First-principles data

K$_4$RbCsO$_2$Cl$_2$ (P4/m, #83) by MACE-MPA-0+D3(BJ) (machine-learned potential) -> compression modulus 25 GPa
Al$_2$Ti$_8$C$_3$N$_3$ (P3m1, #156) by PET-OMat-S (machine-learned potential) -> compression modulus 178 GPa
Ti2VSe6 (C2/m) by r²SCAN+D3(BJ) -> compression modulus 37 GPa
SrCaAuAsO6 (Cm) by MACE-MPA-0 (machine-learned potential) -> compression modulus 96 GPa
W$_7$MoN$_8$ (Imm2, #44) by PET-OMat-S (machine-learned potential) -> compression modulus 373 GPa
Ga$_2$MgSrBaAs$_4$ (Cm, #8) by SevenNet-0 (machine-learned potential) -> compression modulus 41 GPa
LiLuS2 (I41/amd) by r2SCAN meta-GGA -> compression modulus 64 GPa
Al$_2$GaAg$_3$ (Pmmn, #59) by DFT (PBEsol) -> compression modulus 101 GPa